LC-ωPBE-D3(BJ)/SMD//B3LYP-D4 with no outer waters gives the reaction of [In(H2O)6]³⁺ with CHN4⁻ in water to give [In(CHN4)(H2O)5]²⁺ and H2O (ligand, in any protonation state: tetrazolate) (remark: the same calculation in ωB97M-V/SMD missed its lab check; the method's mean absolute error on like measurements is 8.8 log units) a log10 of the binding constant at 25 °C of 9.7. CCSD(T)//ωB97X-D3(BJ) gives dissociative electron attachment to gas-phase NHBr2 yielding Br⁻ and NHBr (remark: not checked against measurements) a thermochemical threshold energy at 0 K of -1.64 eV.